Simulation summary

hybrid DFT (HSE06) predicts that thortveitite-type indium germanate (space group C2/m) has a calculated energy band gap of 3.90 eV. Experiment gives it a band gap of 4.43 eV.
HSE12s predicts that PtLa₂N₂ (space group Fmmm) (remark: doubtful) has a calculated energy band gap of 0.21 eV.
HSEsol predicts that SnPdAg₂F₈ (space group P1̄) has a calculated energy band gap of 2.75 eV.
hybrid DFT (HSE06) gives TiWHf₂C₄ (112̄0) (space group R3m) (6.3 Å thin film) a calculated energy band gap of 0.00 eV.